HSE03 run on GdNbO4 [P2/c, no. 13] finished: net magnetic moment μ = 1.17 μB/atom
LDA (VWN) run on RuNi8 [I4/mmm] finished: net magnetic moment μ = 0.56 μB/atom
HISS run on HfCoSi [Pnma, no. 62], (001) slab, d_slab = 14.0 Å finished: work function = 3.54 eV
HSE12s run on KCuTe [P63/mmc, no. 194], (11-20) slab, d_slab = 6.6 Å finished: ionization potential = 4.92 eV